DFT results

Task: estimate the DFT (r2SCAN) result for tetragonal NiCaGeH [P4/nmm, tetragonal].
Answer: theoretical band gap after complete H removal 0.00 eV

Q: What does rev-vdW-DF2 give for POI2Br [C2/m]?
A: The atomic volume is 33.1 Å³ per atom.